Simulation summary

We ran hybrid DFT (HSE06) on monoclinic Mo3CsO9 (C2/m) and found that its calculated minimum direct band gap is 1.18 eV.

When rhombohedral ordered Cd0.75Zn0.25Br2 (R-3m) is calculated with r2SCAN+rVV10, the minimum Zn–Br interatomic distance is 2.65 Å and the minimum Cd–Br interatomic distance is 2.76 Å.

When rhombohedral GaPBr (R-3m) is calculated with hybrid DFT (HSE06), the calculated minimum direct band gap is 1.52 eV and the bandgap calculated with spin–orbit coupling (SOC) is 1.43 eV.

When BaSrCu2As4 (Amm2) is calculated with DFT (r2SCAN), the ω_p is 5.05 eV, the RMS Fermi velocity is 8.80 ×10⁵ m/s, the figure of merit ρ_0λ is 17.8 ×10⁻¹⁶ Ω m², the ω_p,min is 1.19 eV, the largest intraband plasma frequency is 6.87 eV and the ρ × λ (best axis) is 10.0 ×10⁻¹⁶ Ω m².

When monoclinic Ca2Si9B36C (Cm) is calculated with DFT (r2SCAN), the product of resistivity and electron mean free path along the least favourable axis is 61.1 ×10⁻¹⁶ Ω m².

We ran r2SCAN+rVV10 on tetragonal thallium(I) fluoride (P4/nmm) and found that its K/μ is 2.02, its longitudinal speed of sound is 2.12 km s⁻¹, its transverse sound velocity is 1.16 km s⁻¹, its average acoustic velocity is 1.29 km s⁻¹, its θ_D is 141 K and its amorphous limit of the lattice thermal conductivity is 0.33 W/m·K.

We ran DFT (r2SCAN) on VIr4Ga3 (I4/mmm) and found that its real part ε_1 of the complex permittivity for 633 nm light is 8.0 and its imaginary dielectric function ε_2(633 nm) is 33.

When tetragonal Ti3Ac2Cs2O10 (I4/mmm) is calculated with DFT (r2SCAN), the avg. Bader vol. (Cs) is 31.7 Å3, the avg. Bader vol. (Ac) is 19.7 Å3, the avg. Bader vol. (Ti) is 7.0 Å3 and the avg. Bader vol. (O) is 13.0 Å3.

We ran r2SCAN+U on BiNiIrO6 (P42nm) and found that its stiffness coefficient c11 is 203 GPa, its stiffness coefficient c12 is 148 GPa, its stiffness coefficient c13 is 124 GPa, its stiffness coefficient c33 is 384 GPa, its stiffness coefficient c44 is 82.6 GPa and its stiffness coefficient c66 is 159 GPa.

When monoclinic OsMg2Li3O6 (C2/m) is calculated with hybrid DFT (HSE06), the calculated E_g is 2.77 eV.

When monoclinic SnRhSr (C2/m) is calculated with DFT (r2SCAN), the product of resistivity and electron mean free path along the least favourable axis is 93.2 ×10⁻¹⁶ Ω m².

When rhombohedral VTiSe3 (R-3) is calculated with DFT (r2SCAN), the 3d-projected electron count per Ti site in the occupied bands is 2.7, the VBM-referenced center of mass of the occupied Ti 3d partial DOS is -2.96 eV, the 3d-projected electron count per V site in the occupied bands is 3.8, the VBM-referenced center of mass of the occupied V 3d partial DOS is -1.58 eV, the 4p-projected electron count per Se site in the occupied bands is 4.6 and the VBM-referenced center of mass of the occupied Se 4p partial DOS is -3.38 eV.